DFT results

Q: What does r²SCAN+rVV10 give for amorphous Ge–Sb–Se–S (8 at.% Ge, 49 at.% Sb, 17 at.% Se and 26 at.% S) (remark: a learned potential made the glass)?
A: The material density is 4.885 g/cc, the Young's modulus (Y) is 23.5 GPa, the average coordination number Z is 2.72, the average bond length is 2.625 Å and the formation energy per atom is -0.0964 eV/atom.

Q: What does r2SCAN meta-GGA give for amorphous Zr0.58Ta0.42Ox (remark: a learned potential made the glass)?
A: The DC dielectric constant is 21.1.

Q: What does r²SCAN with HSE06's shift give for amorphous Ge–Si–Se (50 at.% Ge, 17 at.% Si and 33 at.% Se) (remark: a learned potential made the glass; this method failed a lab check: Tauc gap, between like materials)?
A: The calculated band gap energy by the Tauc method is 0.834 eV.

Task: estimate the r²SCAN with HSE06's shift result for amorphous Ge–Te–Se (9 at.% Ge, 77 at.% Te and 14 at.% Se) (remark: a learned potential made the glass).
Answer: n(1550 nm) 4.431

Q: What does r2SCAN meta-GGA give for amorphous Sr41Al32Si15La12 oxide (remark: a learned potential made the glass)?
A: The formation energy per atom is -3.227 eV/atom.

Task: estimate the r2SCAN meta-GGA result for amorphous Ge–As–Se (31 at.% Ge, 14 at.% As and 55 at.% Se) (remark: a learned potential made the glass).
Answer: DC dielectric constant 11.1

Q: What does r²SCAN+rVV10 give for amorphous Ti80Hf13Ta7 oxide (remark: a learned potential made the glass)?
A: The material density is 5.098 g/cc, the Young's modulus (Y) is 136 GPa, the average cation coordination number is 5.83, the average bond length is 1.973 Å and the formation energy per atom is -3.33 eV/atom.

Q: What does r²SCAN+rVV10 give for amorphous Sn79Al16W5 oxide (remark: a learned potential made the glass)?
A: The material density is 6.244 g/cc, the Young's modulus (Y) is 124 GPa, the average cation coordination number is 5.70, the average bond length is 2.028 Å and the formation energy per atom is -1.95 eV/atom.

Task: estimate the r²SCAN with HSE06's shift result for amorphous SiBLiOx (Si:B:Li = 79:11:10) (remark: a learned potential made the glass).
Answer: calculated band gap energy by the Tauc method 7.54 eV and n(633 nm) 1.465

Q: What does HSE06 hybrid DFT give for amorphous Al0.55Y0.21Ta0.15Si0.09Ox (remark: a learned potential made the glass)?
A: The calculated bandgap energy with band tails included is 5.21 eV.

Q: What does r2SCAN meta-GGA give for amorphous Sn0.44In0.37Zr0.19Ox (remark: a learned potential made the glass)?
A: The DC dielectric constant is 17.4.

Q: What does r²SCAN with HSE06's shift give for amorphous Ga–Ge–As–Se (26 at.% Ga, 38 at.% Ge, 5 at.% As and 31 at.% Se) (remark: a learned potential made the glass; this method failed a lab check: Tauc gap, between like materials)?
A: The calculated band gap energy by the Tauc method is 0.823 eV.

Q: What does r²SCAN with HSE06's shift give for amorphous As–Se (22 at.% As and 78 at.% Se) (remark: a learned potential made the glass; this method failed a lab check: Tauc gap, between like materials)?
A: The calculated band gap energy by the Tauc method is 1.56 eV.

Task: estimate the r²SCAN+rVV10 result for amorphous Sn0.41Zn0.36Mg0.23Ox (remark: a learned potential made the glass).
Answer: material density 5.748 g/cc, Young's modulus (Y) 124 GPa, average cation coordination number 5.15, average bond length 2.040 Å and formation energy per atom -1.94 eV/atom

Q: What does r²SCAN with HSE06's shift give for amorphous Ge–Te–S (27 at.% Ge, 40 at.% Te and 33 at.% S) (remark: a learned potential made the glass)?
A: The n(1550 nm) is 3.335.

Q: What does r²SCAN+rVV10 give for amorphous Sb–Te–Se (47 at.% Sb, 40 at.% Te and 13 at.% Se) (remark: a learned potential made the glass)?
A: The material density is 5.818 g/cc, the Young's modulus (Y) is 22.5 GPa, the average coordination number Z is 2.73, the average bond length is 2.862 Å and the formation energy per atom is -0.0274 eV/atom.

Task: estimate the r²SCAN with HSE06's shift result for amorphous Hf-La-O-N (cation ratio Hf:La = 90:10, N/(N+O) = 0.33) (remark: a learned potential made the glass).
Answer: calculated band gap energy by the Tauc method 3.50 eV and n(633 nm) 2.353

Task: estimate the r2SCAN meta-GGA result for Ni–Si–P glass (62 at.% Ni, 17 at.% Si and 21 at.% P) (remark: a learned potential made the glass).
Answer: material density 6.863 g/cc, average coordination number Z 10.5, average bond length 2.449 Å and formation energy per atom -0.399 eV/atom

Q: What does r2SCAN meta-GGA give for amorphous Ge–Sb–Te–Se (25 at.% Ge, 17 at.% Sb, 14 at.% Te and 44 at.% Se) (remark: a learned potential made the glass)?
A: The DC dielectric constant is 22.1.

Q: What does r²SCAN with HSE06's shift give for amorphous Ta0.5Zr0.26La0.24Ox (remark: a learned potential made the glass)?
A: The calculated band gap energy by the Tauc method is 4.83 eV and the n(633 nm) is 2.115.

Q: What does r2SCAN meta-GGA give for amorphous Hf77Al15Zr8 oxide (remark: a learned potential made the glass)?
A: The DC dielectric constant is 18.8.

Task: estimate the r²SCAN with HSE06's shift result for amorphous Sn62In24Zr14 oxide (remark: a learned potential made the glass).
Answer: calculated band gap energy by the Tauc method 2.68 eV and n(633 nm) 2.084

Task: estimate the r²SCAN with HSE06's shift result for amorphous Ta0.73La0.27Ox (remark: a learned potential made the glass).
Answer: calculated band gap energy by the Tauc method 4.77 eV and n(633 nm) 2.039

Task: estimate the r²SCAN+rVV10 result for amorphous Hf64Y36 oxynitride with 18% N (remark: a learned potential made the glass).
Answer: material density 8.044 g/cc, Young's modulus (Y) 143 GPa, average cation coordination number 6.13, average bond length 2.187 Å and formation energy per atom -3.39 eV/atom